First-principles data

## a free-standing (001) film of 6 cation layers cut from monoclinic (P21/c) Hf0.5Zr0.5O2, Hf and Zr in alternate planes, with 2 H2O taken up on each face per 27 Å² cell
r2SCAN+rVV10 results
remark: not checked against measurements; sensitive to the arrangement of H
average metal–oxygen bond distance for O bonded to 2 cations on the side with the higher vacuum level: 2.04 Å
avg. O Bader charge (bound to 2 cations, higher-E_vac face): -1.28 e
average metal–oxygen bond distance for O bonded to 3 cations on the side with the higher vacuum level: 2.10 Å
avg. O Bader charge (bound to 3 cations, higher-E_vac face): -1.31 e
average bond length of 2-fold cation-coordinated OH at the termination with the higher vacuum level: 2.19 Å
mean q_Bader of OH bound to 2 cations (face with higher E_vac): -0.70 e

## a free-standing (111) film of 5 cation layers cut from rhombohedral (R3) HfO2, indexed on a 5.1 × 5.1 × 5.1 Å cell, with 1 × (OH⁻ added on the positive face and H⁺ added on the negative face) per 44 Å² cell, faces named by its polarization as cut
r2SCAN+rVV10 results
remark: not checked against measurements; the film left that phase as it relaxed, and what it became depends on the search
mean d(M–O_2c) at the P⁻ surface: 2.00 Å
average Bader charge of O bonded to 2 cations at the negative polar face: -1.28 e
mean d(M–O_3c) at the P⁻ surface: 2.13 Å
average Bader charge of O bonded to 3 cations at the negative polar face: -1.33 e
mean d(M–O_4c) at the P⁻ surface: 2.16 Å
average Bader charge of O bonded to 4 cations at the negative polar face: -1.33 e

## slab model of the orthorhombic Pca21 ZrO2 (001) surface (free-standing, 3 cation layers), c as the polar axis, 1×2 slab, 1 O²⁻ removed from the negative side and placed on the positive side in each 53 Å² cell
r2SCAN+rVV10 results
remark: not checked against measurements; it may have no barrier to the lower form; only metastable
mean d(M–O_2c) at the P⁻ surface: 2.01 Å
average Bader charge of O bonded to 2 cations at the negative polar face: -1.22 e
mean d(M–O_3c) at the P⁻ surface: 2.19 Å
average Bader charge of O bonded to 3 cations at the negative polar face: -1.33 e
mean d(M–O_4c) at the P⁻ surface: 2.20 Å
average Bader charge of O bonded to 4 cations at the negative polar face: -1.37 e